Zr2TiS6 (P-3m1) by MACE-MPA-0 (machine-learned potential) -> elastic constant C44 26.13 GPa